DFT results

Bi2In2Ni3 [C2/m], (001) surface plane, 10.2 Å film; vdW-DF-C09; surface energy per unit area: 1.14 J/m2
wurtzite boron nitride, (11-20) surface plane, 3.8 Å film; LDA (remark: doubtful: it includes the strain energy of another functional's geometry); surface energy per unit area: 3.11 J/m2
epsilon-dititanium nitride [P42/mnm], (001) surface plane, 4.5 Å film; LDA (remark: doubtful: it includes the strain energy of another functional's geometry); surface energy per unit area: 3.07 J/m2
ordered W0.6Mo0.4 [C2/m], (110) surface plane, 8.4 Å film; GGA-PBEsol; surface energy per unit area: 3.60 J/m2
Cs2GeCl6 (cesium hexachlorogermanate) [Fm-3m], (111) surface plane, 5.9 Å film; PET-OMat-S (machine-learned potential); surface energy per unit area: 0.05 J/m2
NiPtGeSi [P21/m], (010) surface plane, 7.1 Å film; PW91 (remark: doubtful: it includes the strain energy of another functional's geometry); surface energy per unit area: 1.38 J/m2
B33 ZrNi [Cmcm], (110) surface, 9.3 Å film; r²SCAN (remark: doubtful: it includes the strain energy of another functional's geometry); surface energy per unit area: 2.10 J/m2
LaCuOS [P4/nmm], (100) surface, 4.0 Å film; MACE-MPA-0+D3(BJ) (machine-learned potential); surface energy per unit area: 1.00 J/m2
HgZnSSe [P3m1], (11-20) surface, 6.1 Å film; SevenNet-l3i5 (machine-learned potential); surface energy per unit area: 0.20 J/m2
scheelite-type silver perrhenate, (001) surface plane, 8.7 Å film; PW91 (remark: doubtful: it includes the strain energy of another functional's geometry); surface energy per unit area: 0.22 J/m2
low cristobalite (silica), (001) surface plane, 5.3 Å film; PW91 (remark: doubtful: it includes the strain energy of another functional's geometry); surface energy per unit area: 1.94 J/m2; vs observed: SiO2 (amorphous): mean surface energy = 0.259 J/m² (296 K, surface in air, HF solution calorimetry)
ordered PtGe0.5Si0.5 [P4mm], (110) surface plane, 7.3 Å film; GGA-PBEsol; surface energy per unit area: 0.87 J/m2
zinc-blende CdSe [F-43m], (110) surface, 4.3 Å film; PBE+D4; surface energy per unit area: 0.39 J/m2
RhCu2 [I4/mmm], (001) surface, 5.5 Å film; PW91 (remark: doubtful: it includes the strain energy of another functional's geometry); surface energy per unit area: 1.55 J/m2
rutile VO2 [P42/mnm], (100) surface, 11.3 Å film; GGA-PBEsol; surface energy per unit area: 0.70 J/m2
VGaGe2 [P3m1], (11-20) surface plane, 4.1 Å film; GGA-PBE (remark: doubtful: it includes the strain energy of another functional's geometry); surface energy per unit area: 0.51 J/m2
FeB-type titanium monosilicide [Pnma], (100) surface plane, 13.1 Å film; GGA-PBE; surface energy per unit area: 2.33 J/m2
cubic SrF2 [Fm-3m], (110) surface, 8.2 Å film; GGA-PBE; surface energy per unit area: 0.66 J/m2; vs observed: SrF2 (fluorite, Fm-3m): surface energy = 0.42 J/m² (controlled cleavage)
B19 AuTi, (110) surface plane, 6.1 Å film; SevenNet-l3i5 (machine-learned potential); surface energy per unit area: 1.16 J/m2
Ta2HfC3 [Immm], (010) surface plane, 9.0 Å film; optB88-vdW (remark: doubtful: it includes the strain energy of another functional's geometry); surface energy per unit area: 1.86 J/m2
hcp zinc, (10-10) surface plane, 13.6 Å film; MACE-MPA-0 (machine-learned potential); surface energy per unit area: 0.63 J/m2; vs observed: Zn (hcp, P63/mmc): mean surface energy = 0.8 J/m²
Zr2BC [R-3m], (10-10) surface plane, 4.8 Å film; WC (remark: doubtful: it includes the strain energy of another functional's geometry); surface energy per unit area: 2.74 J/m2
TiNbN2 [P-3m1], (10-10) surface plane, 7.6 Å film; PET-OMat-S (machine-learned potential); surface energy per unit area: 1.53 J/m2
h-zirconium ruthenium phosphide, (10-10) surface plane, 5.6 Å film; GGA-PBE (remark: doubtful: it includes the strain energy of another functional's geometry); surface energy per unit area: 2.23 J/m2